| Formula | Symmetry | System | Theory | Surface energy [J/m2] |
|---|---|---|---|---|
| orthorhombic HfO4Sn(010) surface | Cmmm | 10.4 Å film | PET-OMat-S (machine-learned potential) | 1.2 |